compound; symmetry; theory; remark; density of states within about 0.4 eV of the Fermi level [states/eV per atom]
Ni3AgIn4; Im-3m; DFT-PBEsol; doubtful; 0.437